Formula & Space group & Case & Theory & Atomic volume [Å³ per atom] \\
\hline
MnI2·2H2O & C2/m & - & r2SCAN+rVV10 & 17 \\
monoclinic MgSn$_2$F$_6$ & C2, no. 5 & - & r2SCAN+rVV10 & 15 \\
tetragonal Li$_3$Pt$_2$Sb$_2$ & I$\bar{4}$2d, no. 122 & nonmagnetic calculation & r²SCAN & 17 \\
suredaite (PbSnS$_3$) & - & - & GGA-PBE & 25 \\